{"compound": "monoclinic Hf4GeSe5", "space_group": "#12", "method": "r2SCAN", "mean interband ε″ (800–2500 nm)": 4.8}
{"compound": "orthorhombic BaCuP2", "space_group": "#63", "method": "r2SCAN", "mean interband ε″ (800–2500 nm)": 14}
{"compound": "monoclinic Cu3Ag", "space_group": "#12", "method": "r2SCAN", "mean interband ε″ (800–2500 nm)": 9.8}
{"compound": "CaZrPt2As2", "space_group": "P63/mmc", "method": "r2SCAN", "mean interband ε″ (800–2500 nm)": 19}
{"compound": "Sr2Pd6ZnAs", "space_group": "C2/m", "method": "r2SCAN", "mean interband ε″ (800–2500 nm)": 26}
{"compound": "hexagonal Y3NiPt2Pb3", "space_group": "#189", "method": "r2SCAN", "mean interband ε″ (800–2500 nm)": 31}
{"compound": "Sc5CS4", "space_group": "I4/mmm", "method": "r2SCAN", "mean interband ε″ (800–2500 nm)": 3.8}
{"compound": "Rh4Ge3As", "space_group": "Pm", "method": "r2SCAN", "mean interband ε″ (800–2500 nm)": 12}
{"compound": "tetragonal Ba2Zn4SnGe3", "space_group": "#115", "method": "r2SCAN", "mean interband ε″ (800–2500 nm)": 18}
{"compound": "tetragonal Y2PdIn", "space_group": "#123", "method": "r2SCAN", "mean interband ε″ (800–2500 nm)": 25}
{"compound": "orthorhombic WAlGe", "space_group": "#22", "method": "r2SCAN", "mean interband ε″ (800–2500 nm)": 8.1}
{"compound": "BiU3N4", "space_group": "P4/mmm", "method": "r2SCAN", "mean interband ε″ (800–2500 nm)": 22}
{"compound": "Sc8GeAs3Se4", "space_group": "R-3m", "method": "r2SCAN", "mean interband ε″ (800–2500 nm)": 2.7}
{"compound": "orthorhombic Y4BTe3", "space_group": "#65", "method": "r2SCAN+rVV10", "mean interband ε″ (800–2500 nm)": 7.5}
{"compound": "orthorhombic MgPd2Au5", "space_group": "#55", "method": "r2SCAN", "mean interband ε″ (800–2500 nm)": 45}
{"compound": "tetragonal Pt3CuBe2", "space_group": "#123", "method": "r2SCAN", "mean interband ε″ (800–2500 nm)": 26}